First-principles data

Ca4AgAuO6 (space group C2/m), 1 + 1 superlattice by OFR2 (remark: doubtful: it includes the strain energy of another functional's geometry) → E<sub>f</sub> -2.07 eV/atom
WVLa<sub>2</sub>N<sub>4</sub> (space group P4/mmm, #123), (1+1) SL by PET-OMat-S (machine-learned potential) → E<sub>f</sub> -1.15 eV/atom
ZnMnSr<sub>2</sub>O<sub>2</sub>S<sub>2</sub> (space group P3m1, #156) by r2SCAN → E<sub>f</sub> -2.12 eV/atom
VCoSi2 (space group P4/nmm) by GAM → E<sub>f</sub> -0.83 eV/atom
V<sub>4</sub>Ta<sub>2</sub>TiZrGe<sub>4</sub> (space group Pmm2, #25), (2+2) SL by PET-OMat-S (machine-learned potential) → E<sub>f</sub> -0.51 eV/atom
NbHfMgC (space group P2/m, #10), (1+1) SL by PBEsol → E<sub>f</sub> -0.40 eV/atom
Ge<sub>2</sub>AsP (space group Amm2, #38), (1+1) SL by SOGGA → E<sub>f</sub> 0.00 eV/atom
chalcopyrite MgSiP<sub>2</sub> by HSE06 → E<sub>f</sub> -0.49 eV/atom
Mg<sub>2</sub>C (space group Fm-3m, #225) by RPA@r2SCAN → E<sub>f</sub> 0.09 eV/atom
Ni<sub>3</sub>RuFeCa (space group P6/mmm, #191), (1+1) SL by LDA (remark: doubtful: it includes the strain energy of another functional's geometry) → E<sub>f</sub> 0.12 eV/atom
GaLaSe<sub>2</sub> (space group Pmn2<sub>1</sub>, #31) by TPSS → E<sub>f</sub> -1.46 eV/atom
RuPtBaGe<sub>2</sub> (space group I-4m2, #119) by r2SCAN → E<sub>f</sub> -0.71 eV/atom
SnSc<sub>4</sub>GeS<sub>2</sub> (space group P2/c, #13), (2+2) SL by r2SCAN (remark: doubtful: it includes the strain energy of another functional's geometry) → E<sub>f</sub> -1.38 eV/atom
LuSe<sub>2</sub> (space group P4/nmm, #129) by LDA (remark: doubtful: it includes the strain energy of another functional's geometry) → E<sub>f</sub> -1.50 eV/atom
GaPd<sub>2</sub>CaSr (space group P2, #3), (2+2) SL by r2SCAN → E<sub>f</sub> -0.74 eV/atom
GaAlBeTe<sub>4</sub> (space group I-4, #82), (1+1) SL by PBEsol → E<sub>f</sub> -0.34 eV/atom
AlInSe2 (space group P4/mmm), 1 + 1 superlattice by HSE06 → E<sub>f</sub> -0.40 eV/atom
AlIrFeHf (space group F-43m, #216) by LAK (remark: doubtful: it includes the strain energy of another functional's geometry) → E<sub>f</sub> -0.68 eV/atom
Al<sub>2</sub>PtPdLaAg (space group P2/m, #10), (1+1) SL by PBEsol → E<sub>f</sub> -0.78 eV/atom
Ir2Co3Ni3 (space group Pmm2), 1 + 1 superlattice by r2SCAN+rVV10 (remark: doubtful: it includes the strain energy of another functional's geometry) → E<sub>f</sub> 0.00 eV/atom
Co<sub>2</sub>PdMoGe<sub>2</sub> (space group P4mm, #99) by r2SCAN → E<sub>f</sub> -0.07 eV/atom
MnCuCo4Sn2 (space group P4/mmm), 2 + 2 superlattice by BLYP (remark: doubtful: it includes the strain energy of another functional's geometry) → E<sub>f</sub> 0.33 eV/atom
Li<sub>2</sub>RbTlTe<sub>2</sub> (space group P4mm, #99) by r2SCAN (remark: doubtful: it includes the strain energy of another functional's geometry) → E<sub>f</sub> -1.00 eV/atom
ZnAu<sub>2</sub>Ni (space group P4/mmm, #123) by RPA@r2SCAN → E<sub>f</sub> -0.17 eV/atom
CuAuS2F2 (space group P2/c), 2 + 2 superlattice by r2SCAN+D3(BJ)-ATM → E<sub>f</sub> -0.72 eV/atom
orthorhombic GeS (space group Pnma) by r2SCAN (remark: doubtful: it includes the strain energy of another functional's geometry) → E<sub>f</sub> -0.28 eV/atom; vs measured: formation enthalpy -69 kJ/mol (298 K)
Ni<sub>2</sub>AsSe<sub>2</sub>, free-standing 2D crystal by rev-vdW-DF2 → E<sub>f</sub> -0.23 eV/atom
AlLaTeSe (space group Pm, #6), (1+1) SL by vdW-DF-C09 → E<sub>f</sub> -1.22 eV/atom
Pt<sub>2</sub>Co<sub>2</sub>Ru<sub>2</sub>NbTa (space group Pmmm, #47), (1+1) SL by MACE-MPA-0 (machine-learned potential) → E<sub>f</sub> -0.39 eV/atom
BeHgSiGeAs4 (space group P2), 2 + 2 superlattice by MACE-MPA-0 (machine-learned potential) → E<sub>f</sub> -0.04 eV/atom
AlZr<sub>2</sub> (space group Cmcm, #63) by r2SCAN → E<sub>f</sub> -0.32 eV/atom
CuLiSiS<sub>3</sub> (space group P1, #1), (2+2) SL by PBEsol → E<sub>f</sub> -0.77 eV/atom